First-principles data

Q: What does DFT (r2SCAN) give for O at an interstitial site in Ti3SiC2 [P6_3/mmc] (energetically preferred kick-out site, O on the C site with the C atom pushed off-lattice, O coordinated by 6 Ti)?
A: The closest O-Ti contact is 2.10 Å and the O offset from the closest perfect-lattice C position (a vacancy) is 0.03 Å.